According to PBEsol, Sn incorporated on the In sublattice (SnIn) in InLiOTe (space group Pmm2) (sublattice concentration 1/8) has a near-Fermi-level density of states (DOS, window half-width ≈ 0.4 eV) of 0.177 states/eV per atom.

According to r2SCAN, the (001) surface plane of NiTaB₂ (space group Pnma) (4.1 Å thick layer) has a work function φ of 4.84 eV.